DFT-LDA gives intermetallic Hf₄PtAu₇Al₄ in F-43m (far configuration) an electronic density of states near the Fermi level (within about 0.4 eV) of 0.309 states/eV per atom. GGA-PBEsol gives carbon at the nitrogen position (site 1 of 2) in Zr₂Ti₃RuN₆ (zirconium titanium ruthenium nitride) in C2/m (with 16.7% carbon) an electronic density of states near the Fermi level (within about 0.4 eV) of 0.571 states/eV per atom.